- monoclinic HfO2 (P21/c), As on O's site, on the O site with 4 Hf neighbours at a mean 2.20 Å, net spin 0 μB at charge +3 and 1 μB at charge +2, in a metastable form at charge +2: DD-r2SCAN (remark: it has rearranged away from the named sites; one charge is never the lowest (negative U); such values missed their lab check) PL FWHM (0 K, electron capture, initial charge +3) 0.48 eV
- beta-Si3N4, interstitial Ti atom (Ti_{i}), net spin 2 μB at charge 0 and 1 μB at charge -1, in a metastable form at charge 0: r2SCAN (remark: one charge is never the lowest (negative U); such values missed their lab check) PL FWHM (0 K, electron capture, initial charge 0) 0.44 eV, emission FWHM at 0 K for hole capture in charge state -1 0.51 eV